DFT results

We ran LDA on CS2 [Pnma] and found that its V/N is 22.1 Å^3/atom.
When Cd1 Pd1 Pt4 Sb1 [No. 123] is calculated with TM, the V/N is 17.1 Å^3/atom.
When As1 N5 Sc6 [No. 157] (biaxially strained by -0.5% in the (0001) plane) is calculated with PBEsol, the V/N is 15.4 Å^3/atom.
When B20 PtAl [No. 198] (ε_[001] = -0.8%, uniaxial) is calculated with PBEsol+SOC, the V/N is 14.4 Å^3/atom.